Relaxed structures from a DFT study of interstitial H near the interface of Si3N4 on GaN(1-100)

They can include metastable forms and reference structures, such as a clean host or a free molecule. Learned potentials proposed many of the starting structures, and made any amorphous part.

A periodic cell (Ga80H19N150Si50, net moment 1 μB), relaxed in r2SCAN:
299
Lattice="12.7344 0 0 0 10.3688 0 -0.7444 -0.0573 24.4299" pbc="T T T"
H 7.743 9.9 -0.002
Ga 7.805 2.577 0.449
Ga 4.71 2.405 0.482
Ga 10.969 2.41 0.511
N 4.583 4.458 0.553
N 1.466 9.67 0.644
Ga 1.499 2.363 0.747
N 10.875 4.438 0.651
N 7.707 4.594 0.693
Ga 1.432 7.689 0.744
N 10.863 9.665 0.683
Ga 4.596 7.722 0.924
Ga 10.893 7.704 0.896
N 4.778 9.658 0.852
Ga 7.758 7.701 0.961
N 7.801 9.638 0.982
N 1.402 4.226 1.278
N 9.363 1.94 1.533
Ga 12.554 10.287 1.542
N 3.171 1.86 1.648
N 12.52 1.855 1.587
N 6.287 1.972 1.589
Ga 9.387 -0.001 1.736
Ga 3.069 5.135 1.657
Ga 6.142 5.111 1.705
Ga 9.317 5.113 1.709
Ga 12.447 5.142 1.656
Ga 3.086 10.292 1.67
Ga 6.252 0.034 1.8
N 6.149 7.045 1.834
N 2.989 7.064 1.796
N 12.522 7.096 1.75
N 9.34 7.052 1.854
H 1.399 3.911 2.247
Ga 9.364 2.538 3.441
N 12.552 9.682 3.431
Ga 3.08 2.531 3.484
Ga 12.516 2.52 3.452
Ga 6.215 2.552 3.467
N 3.045 4.493 3.533
N 6.163 4.491 3.526
N 9.339 4.479 3.524
N 12.489 4.489 3.527
N 3.013 9.668 3.503
N 9.384 9.695 3.548
Ga 2.98 7.71 3.596
Ga 6.163 7.733 3.621
Ga 9.353 7.732 3.629
Ga 12.537 7.723 3.562
N 6.198 9.695 3.591
N 1.42 1.918 4.368
N 4.64 1.905 4.441
N 7.794 1.915 4.417
N 10.947 1.9 4.407
Ga 1.396 5.126 4.433
Ga 1.402 10.327 4.382
Ga 10.99 10.319 4.426
Ga 4.591 5.142 4.485
Ga 7.756 5.138 4.458
Ga 10.93 5.131 4.468
N 1.382 7.077 4.484
N 4.574 7.093 4.521
N 7.755 7.089 4.519
N 10.95 7.086 4.504
Ga 4.588 10.325 4.46
Ga 7.794 10.336 4.473
Ga 1.407 2.544 6.239
N 1.396 9.689 6.232
Ga 10.952 2.54 6.265
Ga 4.604 2.556 6.284
Ga 7.776 2.554 6.274
N 1.4 4.495 6.274
N 4.589 4.505 6.314
N 7.751 4.501 6.291
N 10.928 4.49 6.303
Ga 1.384 7.73 6.303
Ga 4.573 7.742 6.337
Ga 7.751 7.735 6.337
Ga 10.939 7.724 6.324
N 4.571 9.695 6.287
N 7.777 9.689 6.286
N 10.973 9.682 6.265
N -0.178 1.905 7.19
N 2.995 1.921 7.19
N 6.188 1.927 7.223
N 9.367 1.909 7.202
Ga -0.198 5.122 7.201
Ga 2.988 5.143 7.217
Ga 6.173 5.149 7.24
Ga 9.334 5.131 7.23
N -0.203 7.077 7.218
N 2.972 7.096 7.225
N 9.338 7.084 7.237
Ga -0.174 10.32 7.189
Ga 2.97 10.335 7.181
Ga 6.177 10.343 7.173
Ga 9.377 10.324 7.175
N 6.162 7.102 7.253
Ga -0.177 2.526 9.05
Ga 2.997 2.575 9.037
N -0.198 4.476 9.037
Ga -0.229 7.716 9.04
Ga 2.967 7.747 9.047
N -0.168 9.671 9.026
N 2.972 9.702 9.013
N 6.168 9.716 8.983
N 9.36 9.67 8.985
Ga 9.36 2.544 9.054
Ga 6.182 2.584 9.076
N 2.999 4.523 9.063
N 6.166 4.526 9.075
N 9.306 4.491 9.068
Ga 9.303 7.717 9.071
Ga 6.153 7.762 9.08
Ga 4.58 0.026 9.869
Ga 10.923 5.087 9.949
N 10.905 7.039 9.936
N 1.364 7.084 9.944
Ga 7.773 10.344 9.876
Ga 10.95 10.281 9.91
N 1.432 1.9 9.993
N 7.779 1.937 10.004
N 10.963 1.867 9.97
N 4.569 1.985 10.012
Ga 1.39 5.125 9.963
Ga 4.592 5.168 10.02
N 4.55 7.12 9.982
N 7.714 7.1 10.04
Ga 1.409 10.315 9.993
Ga 7.726 5.15 10.052
N 7.766 9.68 11.642
N 4.618 9.775 11.641
Ga 1.3 7.732 11.746
N 10.954 9.58 11.691
Ga 1.464 2.52 11.835
Ga 10.982 2.453 11.824
N 10.905 4.395 11.752
N 1.411 4.464 11.786
Ga 10.835 7.64 11.757
Ga 4.494 7.817 11.781
Ga 7.807 2.595 11.863
Ga 4.572 2.67 11.875
N 7.664 4.547 11.912
N 4.615 4.617 11.889
Ga 7.657 7.757 11.897
N 1.436 9.689 11.855
Ga 6.229 0.047 12.537
N 6.181 1.968 12.649
N -0.3 6.957 12.627
Ga 9.367 10.144 12.622
Ga -0.232 4.959 12.704
N 2.858 7.103 12.702
N 9.39 1.734 12.789
N -0.092 1.848 12.751
Ga 9.339 4.96 12.788
Ga 2.945 5.169 12.763
N 9.274 6.942 12.77
Ga -0.224 10.243 12.755
Ga 3.142 10.335 12.764
N 6.005 7.369 12.939
N 3.038 1.929 12.98
Ga 6.124 5.3 13.052
H 6.173 2.14 13.657
N 3.838 9.174 14.144
H 11.959 9.901 14.141
Si 2.667 7.988 14.224
N 8.965 9.208 14.212
N -0.321 4.044 14.344
Si -0.3 7.42 14.292
N 9.293 3.888 14.37
N 3.156 4.354 14.417
Si 9.275 7.549 14.447
Si 5.449 8.561 14.36
N 6.363 9.978 14.364
Si 9.579 2.198 14.507
Si -0.11 2.384 14.456
Si 2.905 2.667 14.648
N 1.051 8.455 14.603
N 6.008 5.005 15.005
N 10.88 7.516 14.96
N 11.163 1.782 15.128
Si 7.867 10.054 15.176
N 1.393 2.152 15.393
N 0.287 6.288 15.412
Si 4.461 4.433 15.532
N 8.414 6.334 15.502
H 11.167 0.862 15.553
N 8.568 1.243 15.617
N 2.869 7.158 15.688
N 4.255 2.661 15.813
Si -0.37 4.829 15.84
N 5.561 7.584 15.761
Si 9.168 4.692 15.853
Si 6.75 6.319 16.045
H 10.94 7.305 15.95
Si 1.267 7.45 16.087
H 7.305 3.538 16.448
N 10.768 4.858 16.508
N 7.67 9.062 16.536
Si 4.178 7.127 16.699
H 6.692 8.83 16.682
N 2.219 0.114 16.883
N 8.23 3.575 16.877
N 4.237 5.382 16.993
Si 1.604 1.758 17.135
H 1.578 4.872 17.105
N 0.636 4.51 17.223
Si 8.625 1.898 17.284
Si 4.403 2.249 17.476
N 0.785 8.028 17.561
H 9.886 9.784 17.562
Si 1.024 9.729 17.838
N 6.579 6.268 17.916
Si 8.512 9.486 17.934
N 12.027 9.955 17.909
N 4.77 0.609 18.025
Si 10.851 5.35 18.118
N 3.821 8.109 18.087
Si 3.415 9.856 18.098
N 2.825 2.517 18.155
N 5.601 3.303 18.23
N 7.719 0.682 18.297
N 0.215 2.004 18.26
N 10.08 2.124 18.258
Si 5.335 5.102 18.266
N 10.891 7.048 18.287
Si 12.069 8.224 18.455
Si 11.474 1.048 18.68
Si 0.352 3.706 18.704
H 2.272 6.245 18.908
N 8.434 8.096 18.939
Si 6.194 0.287 19.026
N 9.318 5.143 18.959
N 11.557 4.218 19.227
N 2.069 9.883 19.23
Si 6.839 7.529 19.276
Si 9.936 3.524 19.392
Si 9.509 6.859 19.354
Si 3.388 7.03 19.436
N 6.02 9.02 19.411
N 4.697 5.846 19.725
Si 5.784 2.783 19.894
Si 2.735 2.893 19.877
N 1.533 4.169 19.912
H 7.488 4.376 19.888
N -0.152 8.394 20.058
H 5.302 8.946 20.128
N 11.005 0.44 20.33
N 6.01 1.188 20.505
N 4.3 3.26 20.492
Si 1.475 8.965 20.516
N 6.942 3.847 20.571
H 12.074 3.221 20.811
N 2.837 7.892 20.835
N 9.422 2.82 20.913
N 9.903 6.913 20.974
N 6.846 7.227 20.997
N 2.105 1.908 21.108
Si 4.709 4.793 21.126
H 10.508 6.116 21.215
Si 11.858 9.512 21.152
H 7.043 6.276 21.275
Si 1.689 5.002 21.441
Si 10.581 1.681 21.532
N 12.063 2.499 21.523
H 2.806 1.341 21.573
N 0.671 9.8 21.813
Si 7.994 3.231 21.854
N 3.264 5.115 21.917
H 11.343 3.934 22.134
Si 0.886 2.409 22.201
N 1.035 6.504 22.15
Si 5.883 1.015 22.291
Si 9.753 7.838 22.356
Si 6.914 8.268 22.436
N 11.192 4.887 22.477
Si 2.518 7.532 22.525
N 10.961 9.051 22.511
N 8.492 9.036 22.649
N 1.004 4.054 22.709
N 5.517 4.86 22.69
N 5.731 9.593 22.661
N 8.366 4.615 22.824
N 7.116 2.1 22.899
Si -0.004 5.413 23.01
N 2.683 9.245 23.103
N 10.133 1.306 23.182
N 4.432 1.268 23.31
Si 4.007 5.279 23.444
Si 9.83 10.008 23.386
Si 1.208 10.119 23.387
Si 9.869 5.153 23.492
Si 6.934 5.331 23.516
Si 4.192 9.934 23.536
N 1.016 1.431 23.565
N 6.867 7.03 23.645
N 9.906 6.812 23.692
N 3.635 6.907 23.668
H -0.177 5.933 24.354

A periodic cell (Ga80H19N150Si50, net moment 1 μB), relaxed in r2SCAN:
299
Lattice="12.7344 0 0 0 10.3688 0 -0.7444 -0.0573 24.4299" pbc="T T T"
Ga 7.781 2.592 0.449
N 4.606 4.399 0.437
Ga 4.682 2.385 0.45
Ga 10.939 2.455 0.524
N 1.257 4.623 0.589
N 1.419 9.654 0.626
Ga 1.476 2.535 0.664
N 10.832 4.472 0.738
N 7.676 4.614 0.688
N 10.838 9.698 0.69
N 4.736 9.707 0.846
Ga 2.991 5.42 0.873
Ga 10.819 7.735 0.933
Ga 1.234 7.754 0.919
Ga 7.705 7.721 0.968
Ga 4.547 7.793 0.967
N 7.766 9.657 0.978
N 12.547 1.95 1.55
N 9.337 1.958 1.535
Ga 12.527 10.362 1.535
N 3.092 1.951 1.624
N 6.251 1.988 1.578
Ga 9.351 0.021 1.741
Ga 6.091 5.123 1.694
Ga 9.273 5.138 1.739
Ga 12.45 5.172 1.693
Ga 3.019 10.351 1.666
Ga 6.224 0.058 1.807
N 2.886 7.121 1.778
N 6.086 7.064 1.834
N 12.402 7.121 1.848
N 9.27 7.078 1.876
H 2.957 4.889 2.811
Ga 12.519 2.548 3.445
Ga 9.332 2.556 3.448
N 12.517 9.725 3.425
Ga 3.014 2.512 3.492
Ga 6.172 2.564 3.465
N 6.111 4.507 3.517
N 9.297 4.496 3.543
N 12.492 4.503 3.508
N 2.971 9.687 3.49
Ga 2.921 7.72 3.612
Ga 6.122 7.749 3.632
Ga 12.463 7.77 3.629
N 6.162 9.707 3.59
N 9.349 9.717 3.554
N 2.95 4.457 3.73
Ga 9.302 7.755 3.652
N 1.383 1.921 4.391
N 4.595 1.917 4.434
N 7.755 1.933 4.415
N 10.931 1.933 4.394
Ga 1.363 10.34 4.401
Ga 10.954 10.353 4.433
Ga 10.896 5.144 4.466
Ga 1.296 5.154 4.511
Ga 4.585 5.163 4.532
Ga 7.715 5.151 4.471
N 1.327 7.1 4.508
N 4.521 7.104 4.515
N 7.704 7.1 4.531
N 10.89 7.098 4.535
Ga 4.551 10.337 4.463
Ga 7.758 10.354 4.48
N 1.366 9.7 6.246
Ga 1.373 2.551 6.264
Ga 4.572 2.561 6.29
Ga 7.744 2.564 6.279
Ga 10.927 2.554 6.267
N 1.353 4.503 6.323
N 4.561 4.512 6.338
N 7.716 4.512 6.3
N 10.903 4.504 6.3
Ga 1.349 7.746 6.334
Ga 4.536 7.755 6.346
N 4.54 9.705 6.288
N 7.747 9.701 6.29
N 10.944 9.697 6.268
Ga 7.714 7.748 6.35
Ga 10.896 7.74 6.352
Ga 6.147 -0.016 7.179
N -0.212 1.914 7.203
N 2.967 1.931 7.201
N 6.158 1.936 7.226
N 9.339 1.921 7.202
Ga 9.306 5.141 7.234
Ga 12.492 5.135 7.236
Ga 2.956 5.152 7.24
N 2.941 7.105 7.236
N 12.493 7.09 7.236
Ga -0.207 10.332 7.202
Ga 2.943 10.346 7.192
Ga 9.347 10.338 7.182
Ga 6.147 5.159 7.26
N 6.125 7.112 7.259
N 9.298 7.093 7.253
Ga 2.976 2.583 9.049
N -0.191 9.68 9.038
N 2.952 9.71 9.023
N 6.147 9.723 8.989
N 9.338 9.679 8.991
Ga -0.202 2.533 9.063
Ga 6.161 2.59 9.081
Ga 9.338 2.552 9.058
N -0.226 4.483 9.061
N 2.977 4.53 9.079
N 6.146 4.532 9.089
N 9.285 4.499 9.073
Ga -0.255 7.727 9.057
Ga 9.277 7.726 9.084
Ga 2.944 7.756 9.059
Ga 6.129 7.771 9.088
Ga 4.561 0.034 9.877
Ga 7.752 -0.017 9.881
N 10.88 7.046 9.948
Ga 10.926 10.29 9.918
N 1.41 1.907 10
N 7.758 1.944 10.011
N 10.938 1.874 9.98
N 4.55 1.991 10.019
Ga 1.367 5.133 9.976
Ga 10.897 5.095 9.965
Ga 4.572 5.176 10.03
N 1.342 7.091 9.953
N 4.528 7.127 9.99
N 7.689 7.106 10.05
Ga 1.389 10.324 10.002
Ga 7.708 5.157 10.059
N 7.752 9.687 11.649
N 4.609 9.782 11.65
N 10.94 9.587 11.699
Ga 1.452 2.526 11.839
Ga 10.966 2.458 11.832
N 10.89 4.4 11.766
N 1.398 4.471 11.797
Ga 10.823 7.647 11.766
Ga 1.287 7.738 11.753
Ga 4.482 7.825 11.785
Ga 7.795 2.6 11.869
Ga 4.561 2.677 11.877
N 4.604 4.624 11.896
N 7.655 4.552 11.919
Ga 7.645 7.765 11.902
N 1.425 9.694 11.864
Ga 6.219 0.057 12.547
N -0.311 6.965 12.638
Ga 9.353 10.149 12.627
N 6.168 1.976 12.659
Ga -0.244 4.965 12.71
N 2.848 7.109 12.708
Ga 3.131 -0.03 12.769
N 9.377 1.737 12.8
N -0.103 1.85 12.754
Ga 9.327 4.965 12.798
Ga 2.935 5.175 12.767
N 9.265 6.947 12.776
Ga -0.237 10.247 12.755
N 5.995 7.377 12.942
N 3.029 1.932 12.979
Ga 6.118 5.305 13.043
H 6.157 2.152 13.666
H 11.961 9.895 14.145
Si 2.664 7.992 14.228
N 3.835 9.178 14.154
N 8.961 9.21 14.219
N -0.322 4.041 14.348
Si -0.304 7.428 14.301
N 9.293 3.886 14.38
N 3.155 4.354 14.419
Si 9.278 7.553 14.449
Si 5.448 8.565 14.358
N 6.362 9.982 14.377
Si 9.576 2.196 14.515
Si -0.113 2.381 14.457
Si 2.909 2.665 14.638
N 1.051 8.457 14.621
N 6.021 5.003 14.992
N 10.88 7.526 14.974
N 11.162 1.78 15.136
Si 7.867 10.051 15.189
N 1.399 2.145 15.387
N 0.283 6.287 15.415
H 11.166 0.854 15.548
Si 4.474 4.426 15.513
N 8.427 6.332 15.498
N 8.572 1.24 15.633
N 2.872 7.145 15.683
N 4.279 2.652 15.786
Si -0.367 4.825 15.84
N 5.572 7.581 15.753
Si 9.177 4.691 15.86
Si 6.765 6.317 16.025
H 10.936 7.299 15.96
Si 1.271 7.439 16.09
H 7.325 3.526 16.46
N 10.776 4.856 16.517
N 7.677 9.056 16.552
Si 4.19 7.115 16.68
H 6.701 8.814 16.694
N 2.229 0.1 16.877
N 8.249 3.571 16.893
N 4.257 5.372 16.978
Si 1.618 1.746 17.119
H 1.59 4.855 17.089
N 0.646 4.501 17.215
Si 8.645 1.892 17.296
Si 4.432 2.234 17.444
N 0.801 8.011 17.572
H 9.905 9.771 17.567
Si 1.041 9.715 17.836
N 6.621 6.257 17.885
Si 8.532 9.471 17.945
N 12.046 9.943 17.928
N 4.791 0.593 18.004
N 2.855 2.505 18.116
Si 10.867 5.345 18.124
N 3.839 8.102 18.069
Si 3.433 9.845 18.08
N 5.622 3.288 18.217
Si 5.378 5.093 18.224
N 7.743 0.672 18.313
N 0.236 1.994 18.253
N 10.101 2.118 18.272
N 10.91 7.038 18.306
Si 12.087 8.212 18.467
Si 11.498 1.043 18.689
Si 0.368 3.694 18.694
H 2.316 6.208 18.873
Si 6.208 0.27 19.015
N 9.339 5.136 18.979
N 8.463 8.08 18.957
N 11.584 4.218 19.236
N 2.093 9.855 19.223
Si 6.861 7.506 19.265
Si 9.966 3.52 19.404
Si 9.54 6.846 19.386
Si 3.414 7.014 19.399
N 6.04 9.001 19.403
N 4.763 5.872 19.672
Si 2.768 2.877 19.829
Si 5.799 2.772 19.884
N 1.579 4.158 19.869
H 7.521 4.344 19.861
N -0.138 8.375 20.076
H 5.33 8.928 20.128
N 11.038 0.445 20.346
N 6 1.174 20.493
N 4.317 3.28 20.481
Si 1.489 8.95 20.51
N 6.967 3.838 20.557
N 2.828 7.847 20.817
N 9.455 2.833 20.928
H 12.09 3.301 20.914
N 2.131 1.81 20.985
N 9.975 6.894 21.005
N 6.886 7.217 20.995
Si 4.779 4.822 21.055
H 10.666 6.168 21.219
Si 11.875 9.508 21.165
H 7.075 6.266 21.278
H 2.805 1.164 21.375
Si 1.741 4.976 21.396
Si 10.612 1.694 21.544
N -0.631 2.503 21.541
N 3.342 5.247 21.823
N 0.7 9.794 21.809
Si 8.019 3.237 21.862
Si 0.966 2.305 22.131
Si 5.877 1.01 22.278
N 1.085 6.377 22.26
H 11.484 3.879 22.395
Si 9.785 7.833 22.382
Si 6.935 8.269 22.428
Si 2.541 7.422 22.485
N 10.982 9.062 22.533
N 1.202 3.924 22.6
N 5.588 4.892 22.623
N 8.511 9.032 22.638
N 5.729 9.578 22.649
N 8.424 4.616 22.842
N 11.377 4.832 22.772
N 7.101 2.111 22.888
N 2.68 9.137 23.125
N 10.134 1.321 23.184
N 4.411 1.246 23.275
Si 0.244 5.174 23.301
Si 4.09 5.244 23.362
Si 9.831 10.025 23.386
Si 1.219 10.085 23.391
Si 6.981 5.346 23.517
Si 4.175 9.919 23.515
N 1.065 1.403 23.559
Si 9.922 5.161 23.569
N 6.848 7.043 23.647
N 9.889 6.824 23.729
N 3.475 6.766 23.807
H 0.103 6.915 24.04
H 6.965 9.863 24.424

A periodic cell (Ga80H19N150Si50, charge -1), relaxed in r2SCAN:
299
Lattice="12.7344 0 0 0 10.3688 0 -0.7444 -0.0573 24.4299" pbc="T T T"
H 7.76 9.897 0
Ga 7.824 2.587 0.448
Ga 4.724 2.415 0.496
Ga 11.001 2.438 0.507
N 10.892 4.44 0.526
N 4.588 4.459 0.577
N 7.732 4.602 0.68
N 1.493 9.727 0.695
N 10.869 9.681 0.678
Ga 1.515 2.385 0.8
Ga 12.686 5.376 0.845
Ga 4.603 7.71 0.917
Ga 10.895 7.724 0.858
Ga 1.47 7.787 0.866
N 4.793 9.651 0.854
Ga 7.775 7.694 0.96
N 7.818 9.635 0.985
N 1.423 4.228 1.325
N 9.383 1.95 1.526
N 12.525 1.864 1.607
N 6.309 1.97 1.591
Ga 12.561 10.308 1.564
Ga 9.401 0.01 1.736
N 3.202 1.866 1.668
Ga 3.071 5.111 1.712
Ga 6.168 5.107 1.703
Ga 9.404 5.108 1.672
N 12.557 7.15 1.681
Ga 3.116 10.31 1.693
Ga 6.268 0.03 1.798
N 6.161 7.043 1.832
N 9.368 7.05 1.838
N 3.003 7.061 1.823
H 1.08 4.113 2.284
Ga 9.396 2.538 3.435
N 12.572 9.653 3.436
Ga 3.091 2.539 3.499
Ga 6.238 2.551 3.469
Ga 12.54 2.552 3.475
N 6.199 4.49 3.528
N 9.386 4.478 3.498
Ga 12.562 7.67 3.533
N 3.042 9.659 3.519
N 9.404 9.687 3.544
N 12.574 4.444 3.637
N 3.086 4.49 3.576
Ga 3.01 7.701 3.619
Ga 6.188 7.731 3.619
Ga 9.385 7.721 3.615
N 6.219 9.693 3.594
N 1.451 1.89 4.383
N 4.666 1.904 4.449
N 7.82 1.913 4.416
N 10.961 1.879 4.411
Ga 7.806 5.132 4.44
Ga 11.008 5.106 4.43
Ga 1.419 10.312 4.386
Ga 11.015 10.305 4.422
Ga 1.415 5.104 4.459
Ga 4.631 5.137 4.499
N 1.408 7.068 4.491
N 4.609 7.088 4.533
N 7.784 7.084 4.511
N 10.977 7.071 4.49
Ga 4.611 10.326 4.466
Ga 7.82 10.334 4.468
Ga 1.429 2.54 6.239
N 1.415 9.678 6.243
Ga 10.972 2.541 6.255
Ga 4.626 2.553 6.288
Ga 7.8 2.55 6.269
N 1.445 4.487 6.323
N 4.621 4.5 6.331
N 7.777 4.499 6.284
N 10.941 4.488 6.309
Ga 1.402 7.719 6.302
Ga 4.597 7.739 6.343
Ga 7.776 7.73 6.328
Ga 10.964 7.709 6.309
N 4.593 9.691 6.296
N 7.796 9.685 6.286
N 10.992 9.668 6.268
N -0.16 1.898 7.192
N 3.019 1.914 7.2
N 6.213 1.924 7.228
N 9.386 1.903 7.205
Ga -0.178 5.107 7.196
Ga 3.02 5.138 7.234
Ga 6.205 5.145 7.24
Ga 9.36 5.126 7.224
N -0.185 7.067 7.22
N 2.997 7.093 7.232
N 9.36 7.08 7.235
Ga -0.158 10.314 7.186
Ga 2.988 10.33 7.182
Ga 6.199 10.341 7.173
Ga 9.399 10.319 7.171
N 6.189 7.099 7.258
Ga -0.164 2.522 9.046
Ga 9.374 2.541 9.049
Ga 3.013 2.572 9.04
N -0.185 4.471 9.045
Ga -0.216 7.709 9.036
Ga 2.981 7.744 9.049
N -0.157 9.666 9.03
N 2.986 9.698 9.02
N 6.182 9.713 8.987
N 9.372 9.667 8.987
Ga 6.199 2.581 9.076
N 3.021 4.519 9.084
N 6.183 4.524 9.081
N 9.316 4.489 9.072
Ga 9.319 7.713 9.064
Ga 6.17 7.759 9.081
Ga 4.592 0.023 9.87
Ga 10.935 5.083 9.947
N 10.916 7.036 9.939
N 1.377 7.081 9.948
Ga 7.787 10.342 9.876
Ga 10.962 10.277 9.909
N 1.445 1.897 9.996
N 7.793 1.934 10.008
N 10.975 1.863 9.972
N 4.586 1.982 10.018
Ga 1.402 5.121 9.964
Ga 4.611 5.165 10.028
N 4.566 7.118 9.989
N 7.729 7.098 10.044
Ga 1.419 10.312 9.993
Ga 7.741 5.148 10.054
N 7.771 9.677 11.644
N 4.623 9.772 11.644
Ga 1.304 7.729 11.747
N 10.959 9.577 11.694
Ga 1.469 2.518 11.834
Ga 10.987 2.451 11.821
N 10.908 4.393 11.754
N 1.416 4.462 11.79
Ga 10.838 7.636 11.757
Ga 4.499 7.814 11.785
Ga 7.814 2.594 11.862
Ga 4.58 2.668 11.878
N 7.668 4.546 11.918
N 4.623 4.614 11.899
Ga 7.661 7.755 11.898
N 1.44 9.687 11.858
Ga 6.233 0.043 12.535
N -0.298 6.953 12.629
Ga 9.373 10.143 12.623
N 6.188 1.965 12.652
Ga -0.228 4.956 12.703
N 2.861 7.101 12.709
N 9.395 1.733 12.789
N -0.088 1.848 12.751
Ga 9.344 4.958 12.789
Ga 2.949 5.167 12.765
N 9.276 6.94 12.774
Ga -0.219 10.242 12.757
Ga 3.144 10.334 12.764
N 6.008 7.367 12.947
N 3.042 1.927 12.982
Ga 6.127 5.297 13.062
H 6.182 2.136 13.66
N 3.834 9.173 14.147
H 11.962 9.911 14.145
Si 2.662 7.988 14.231
N 8.963 9.207 14.213
N -0.327 4.043 14.344
Si -0.304 7.415 14.293
N 9.286 3.887 14.372
N 3.147 4.353 14.421
Si 5.444 8.559 14.366
N 6.358 9.976 14.362
Si 9.577 2.198 14.507
Si -0.112 2.382 14.456
Si 9.27 7.548 14.45
Si 2.899 2.664 14.65
N 1.044 8.453 14.604
N 5.997 5.005 15.015
N 10.876 7.514 14.961
N 11.16 1.783 15.127
Si 7.863 10.056 15.171
N 1.388 2.144 15.391
N 0.282 6.286 15.416
Si 4.448 4.432 15.541
N 8.4 6.334 15.507
H 11.164 0.866 15.561
N 8.561 1.245 15.612
N 2.86 7.166 15.697
N 4.242 2.659 15.817
Si -0.38 4.827 15.841
N 5.547 7.584 15.772
Si 9.157 4.691 15.855
H 10.938 7.314 15.954
Si 6.735 6.317 16.058
Si 1.257 7.453 16.094
H 7.286 3.545 16.457
N 10.758 4.859 16.504
N 7.658 9.065 16.526
Si 4.163 7.128 16.717
H 6.68 8.839 16.675
N 2.203 0.103 16.889
N 8.215 3.575 16.877
N 4.215 5.381 16.999
Si 1.589 1.748 17.137
H 1.568 4.862 17.104
N 0.627 4.498 17.218
Si 8.611 1.897 17.283
Si 4.381 2.245 17.481
N 0.773 8.025 17.568
H 9.869 9.786 17.557
N 6.551 6.264 17.929
Si 8.494 9.488 17.927
Si 1.009 9.727 17.851
N 12.01 9.95 17.904
N 4.753 0.605 18.026
Si 10.84 5.35 18.116
N 3.799 8.103 18.107
Si 3.398 9.851 18.111
N 2.804 2.504 18.159
N 5.577 3.302 18.224
N 7.699 0.682 18.288
N 0.195 1.993 18.251
N 10.063 2.12 18.25
Si 5.301 5.099 18.282
N 10.88 7.049 18.275
Si 12.056 8.224 18.463
Si 11.453 1.039 18.681
Si 0.338 3.695 18.699
H 2.238 6.248 18.92
N 8.409 8.093 18.916
Si 6.177 0.287 19.028
N 9.306 5.147 18.955
N 11.541 4.208 19.209
N 2.052 9.887 19.243
Si 9.493 6.868 19.34
Si 6.822 7.531 19.279
Si 9.92 3.524 19.387
N 6.004 9.022 19.411
Si 3.349 7.027 19.466
N 4.655 5.836 19.741
Si 5.761 2.779 19.888
Si 2.705 2.875 19.891
N 1.507 4.145 19.91
H 7.461 4.38 19.873
N -0.164 8.41 20.061
H 5.29 8.948 20.133
N 10.976 0.429 20.323
N 5.995 1.187 20.504
N 4.277 3.245 20.485
N 6.921 3.836 20.548
Si 1.461 8.972 20.537
H 12.094 3.174 20.782
N 9.401 2.813 20.899
N 9.894 6.965 20.945
N 2.802 7.889 20.865
N 6.832 7.232 20.996
N 2.087 1.905 21.138
Si 4.654 4.776 21.141
H 10.503 6.162 21.206
Si 11.842 9.516 21.162
H 7.041 6.283 21.275
Si 10.562 1.679 21.528
N 12.052 2.466 21.504
Si 1.627 4.969 21.457
H 2.801 1.366 21.618
Si 7.967 3.23 21.83
N 0.651 9.796 21.843
H 11.265 4.01 21.938
N 3.21 5.048 21.942
N 0.973 6.464 22.074
Si 0.856 2.412 22.228
Si 5.875 1.019 22.296
N 11.122 4.945 22.304
Si 9.725 7.861 22.339
Si 6.896 8.278 22.438
N 10.944 9.057 22.517
Si 2.413 7.533 22.569
N 8.471 9.056 22.647
N 0.933 4.045 22.722
N 5.478 4.867 22.692
N 5.72 9.602 22.658
N 8.31 4.641 22.755
N 7.11 2.105 22.891
Si -0.095 5.432 23.037
N 2.68 9.274 23.104
N 10.122 1.316 23.176
N 4.434 1.278 23.321
Si 9.827 5.154 23.383
Si 9.821 10.024 23.389
Si 1.212 10.145 23.413
Si 3.962 5.27 23.453
Si 6.905 5.338 23.502
Si 4.186 9.942 23.538
N 1.001 1.448 23.6
N 6.84 7.039 23.641
N 9.859 6.812 23.659
N 3.572 6.891 23.671
H 1.013 7.546 23.792
